Sn at the As position in zincblende AsGa (charge 0, spin 1/2, about C1 symmetry, nucleus: As with 4 Ga at 2.45 to 2.47 Å, 3.99 Å from the atom with the most spin) was studied in DD-PBE0 on HSE06 geometries (remark: probably depends on the cell's size; sensitive to the k-mesh; rough, as it's sensitive to the k-mesh), where its quadrupole coupling constant e²qQ/h of ⁷⁵As equals -5.13 MHz.